With DFT-PBE, we obtain for fluorite-type PtAl2 a D(E) averaged from about 0.2 eV below to about 0.2 eV above E_F of 0.398 states/eV per atom and an average electron speed at the Fermi level of 9.858 10⁵ m/s.